Calculated properties

1. tetragonal Ta5MoCo4 [P4/mmm, No. 123]: EAM (force field) (remark: without LO-TO splitting) highest Γ-point phonon frequency 224 1/cm
2. monoclinic Ba4Au2O [P2_1/m, No. 11]: MACE-MPA-0 (machine-learned potential) formation enthalpy -1.15 eV per atom
3. monoclinic Hf2TiPd2Ni2Sb4 [Pm, No. 6], under an applied pressure of 4 GPa: DFT-r2SCAN DOS within ~0.4 eV of EF 0.356 states/eV per atom
4. trigonal CrMo3C2N2 [P3m1, No. 156]: MACE-MPA-0 (machine-learned potential) B0 399 GPa
5. orthorhombic CSi4 [Imm2, No. 44]: DFT-HSE06 (remark: doubtful: it includes the strain energy of another functional's geometry) formation enthalpy 0.18 eV per atom
6. monoclinic ordered Ge0.75Si0.25 [P2_1/m, No. 11], -2% isotropic strain within the (001) plane: GFN1-xTB (tight binding) strain energy 8.380 meV atom⁻¹, average in-plane stress (tensile positive) -2.819 GPa
7. cubic ZnTe [F-43m, No. 216]: DFT-PBEsol calculated E_gap 1.24 eV [observed: band gap 2.25 eV (zinc blende)]
8. tetragonal Sr2InBi5 [I4/mmm, No. 139], relaxed from Fmmm: DFT-r2SCAN DOS within ~0.2 eV of EF 0.549 states/eV per atom, energy difference ΔE with respect to the I4/mmm phase 0.00 meV atom⁻¹
9. hexagonal Pt5Cu [P-6m2, No. 187]: DFT-PBEsol calculated E_gap 0.00 eV
10. Fe2CoMn3 [P2/m]: v2-sregTM net spin moment 0.00 μB/atom
11. BaCO3 [Pmmn]: DFT-HSE06 (remark: doubtful) hole effective mass mh* harmonically averaged over directions 2.133 m_e
12. tetragonal Li2CdSiTe4 [I-42m, No. 121]: HSE12s (remark: doubtful) hole effective mass mh* harmonically averaged over directions 0.944 m_e
13. ε-Pu [Im-3m, No. 229]: DFT-HSE06 (remark: not the ground state) net spin moment 5.95 μB/atom
14. CoPt2AgAl4 [Pmmm]: MACE-MPA-0 (machine-learned potential) (remark: without LO-TO splitting) highest Γ-point phonon frequency 359 1/cm
15. cubic Mn4Ir3PtSn4 [P-43m, No. 215], magnetic configuration: parallel: DFT-r2SCAN highest spin magnetic moment among all atomic sites 4.009 Bohr magnetons
16. tetragonal Fe4CuAl5 [P4/mmm, No. 123]: rMS-RPBEl net spin moment 0.16 μB/atom
17. hexagonal PtIr3Ge2 [P-6m2, No. 187]: BEEF-vdW DOS within ~0.2 eV of EF 0.443 states/eV per atom
18. monoclinic Mg2Co2Ga3 [C2/m, No. 12]: DFT-PBEsol DOS within ~0.2 eV of EF 0.580 states/eV per atom
19. VIr [Pm-3m]: DFT-PBEsol calculated E_gap 0.00 eV
20. CsRbLiSb [P21/m]: PET-MAD-S 1.6+D3(BJ) (machine-learned potential) volume 39.9 Å³/atom
21. monoclinic CoMo2Si2 [C2/m, No. 12]: optB88-vdW (remark: doubtful: it includes the strain energy of another functional's geometry) formation enthalpy -0.24 eV per atom
22. AuZn5 [F-43m]: OFR2 (remark: doubtful) imaginary refractive index (589 nm) 6.036
23. monoclinic ordered Ag2Sn0.5Si0.5STe2 [Cm, No. 8], uniaxial strain ε = +1.2% along [010]: sX-LDA calculated minimum direct band gap 0.867 eV
24. LaAu5 [F-43m]: SevenNet-0 (machine-learned potential) volume 21.1 Å³/atom
25. TiV2CrC4 [R3m]: SevenNet-l3i5 (machine-learned potential) lowest ω_opt(Γ) (< 0 if imaginary) 87.02 1/cm
26. rhombohedral Mn2Pd4InPb [R-3m, No. 166]: MACE-MPA-0 (machine-learned potential) formation enthalpy -0.30 eV per atom
27. rhombohedral Ga2B2P3Sb [R3m, No. 160], +1.5% isotropic strain within the (0001) plane: DFT-PBEsol electron effective mass m* 0.22 m_e
28. monoclinic InAl2NSb2 [Cm, No. 8], cell parameters taken from InGa2NSb2: DFT-r2SCAN mean distance to the closest neighbouring atom 2.248 Å, mean distance between the Al site and its first-shell neighbors 2.058 Å
29. C5H3Cl2HgI2N [C2/c]: MS1 calculated E_gap 2.52 eV
30. cubic Ti3ZrO [Pm-3m, No. 221]: DFT-r2SCAN B0 145 GPa
31. monoclinic C14H24N2NiO15P4 [C2/c, No. 15], +1% isotropic strain within the (001) plane: r2SCAN+rVV10 longest N bond length in the first coordination shell 1.348 Å
32. monoclinic CsKPH5 [Cm, No. 8]: PET-MAD-S 1.6 (machine-learned potential) VRH shear modulus G 4.63 GPa, Young's modulus E in the Hill approximation 11.55 GPa, VRH Poisson's ratio 0.248, vL (polycrystal) 2.503 km s⁻¹, transverse wave speed cT in a polycrystalline solid 1.449 km s⁻¹, Debye temperature from elastic constants 177.6 K